{"formula": "iridium", "sg": "Fm-3m, cubic", "case": "free-standing 0.44 nm thick (111) film, 2-atomic-layer film with current flowing along [1-21] at 300 K", "xc": "PBEsol + non-self-consistent spin-orbit coupling on rescaled r²SCAN geometries", "remark": "not checked against measurements", "G_ball/W (ΔEF = -0.2 eV) [G₀/nm]": 11.5, "G_ball/W (ΔEF = -0.1 eV) [G₀/nm]": 11.6, "G_ball/W (ΔEF = +0.1 eV) [G₀/nm]": 11.7, "G_ball/W (ΔEF = +0.2 eV) [G₀/nm]": 10.7}
{"formula": "nickel monoaluminide", "sg": "Pm-3m, cubic", "case": "free-standing 1.07 nm thick (111) film, conduction along [10-1] at 300 K, ordered array of 7.1 nitrogen adatoms per nm² on the upper face of 13 atomic layers ending in aluminum on both sides", "xc": "RPBE on rescaled r²SCAN geometries", "remark": "not checked against measurements", "ballistic Landauer conductance per width [G₀/nm]": 6.97, "Sharvin conductance per unit cross section GSh/A [×10¹⁵ S/m²]": 0.494, "ballistic G/A as a fraction of the bulk value": 0.495, "relative conductivity σ/σ_bulk (constant-τ approximation, same τ for both)": 0.305, "ballistic conductance relative to the clean film along the same crystal direction": 0.705}
{"formula": "CoSi2", "sg": "Fm-3m", "case": "free-standing 3.07 nm thick (111) film, 30 atomic layers, both faces Si-terminated and cut 0.77 Å above the next Co layer, with 8.2 O atoms/nm² adsorbed in an ordered layer on the top face, 300 K, current along [1-21]", "xc": "PBEsol on rescaled r²SCAN geometries", "remark": "not checked against measurements", "ballistic Landauer conductance per width [G₀/nm]": 28.1, "Sharvin conductance per unit cross section GSh/A [×10¹⁵ S/m²]": 0.710, "ballistic G/A as a fraction of the bulk value": 0.867, "relative conductivity σ/σ_bulk (constant-τ approximation, same τ for both)": 0.669, "ballistic conductance relative to the clean film along the same crystal direction": 0.931}
{"formula": "scandium trialuminide", "sg": "Pm-3m, cubic", "case": "free-standing 1.18 nm thick (111) film, 5 atomic planes, ordered array of 3.5 H adatoms per nm² on the upper surface, at 300 K, current flow in the [10-1] direction", "xc": "PBEsol on rescaled r²SCAN geometries", "remark": "not checked against measurements", "ballistic Landauer conductance per width [G₀/nm]": 5.05, "Sharvin conductance per unit cross section GSh/A [×10¹⁵ S/m²]": 0.333, "ballistic G/A as a fraction of the bulk value": 0.577, "relative conductivity σ/σ_bulk (constant-τ approximation, same τ for both)": 0.303, "ballistic conductance relative to the clean film along the same crystal direction": 0.952}
{"formula": "ruthenium aluminide", "sg": "Pm-3m, cubic", "case": "free-standing 1.9 nm thick (110) film, 9 atomic planes, ordered array of 7.9 H adatoms per nm² on the upper surface, at 300 K, current flow in the [001] direction", "xc": "r²SCAN", "remark": "not checked against measurements; a slightly lower magnetic state may exist", "G_ball/W (ΔEF = -0.2 eV) [G₀/nm]": 28.6, "G_ball/W (ΔEF = -0.1 eV) [G₀/nm]": 28.7, "G_ball/W (ΔEF = +0.1 eV) [G₀/nm]": 26.4, "G_ball/W (ΔEF = +0.2 eV) [G₀/nm]": 23.8}
{"formula": "Rh", "sg": "Fm-3m", "case": "free-standing 2.2 nm thick (111) film, 10 atomic layers, 300 K, current along [10-1]", "xc": "r²SCAN", "remark": "not checked against measurements; magnetic here, unlike the bulk, perhaps spuriously; functionals differ widely on its moments", "G_ball/W (ΔEF = -0.2 eV) [G₀/nm]": 54.1, "G_ball/W (ΔEF = -0.1 eV) [G₀/nm]": 53.6, "G_ball/W (ΔEF = +0.1 eV) [G₀/nm]": 50.7, "G_ball/W (ΔEF = +0.2 eV) [G₀/nm]": 50.1}
{"formula": "titanium disilicide", "sg": "Fddd, orthorhombic", "case": "free-standing 1.07 nm thick (001) film, a < b < c, 5 atomic layers thick, T = 300 K, transport along [1-10]", "xc": "PBEsol on rescaled r²SCAN geometries", "remark": "not checked against measurements; functionals differ widely on its moments", "ballistic Landauer conductance per width [G₀/nm]": 4.84, "Sharvin conductance per unit cross section GSh/A [×10¹⁵ S/m²]": 0.353, "ballistic G/A as a fraction of the bulk value": 0.566, "relative conductivity σ/σ_bulk (constant-τ approximation, same τ for both)": 0.311}